Crystal	Symmetry	Method	Result
Bi2 Pd1 Zr6	P-62m, no. 189	r2SCAN meta-GGA	D(EF) 0.65 per eV per atom
Hg2ReO5(OH)	Cm	r2SCAN+rVV10 shifted to the HSE06 gap	RI (long-wavelength limit) 2.00; ε_inf 4.02; n(589 nm) 2.06; birefringence in the long-wavelength limit 0.129; double refraction for 589 nm light 0.137; Abbe number Vd 25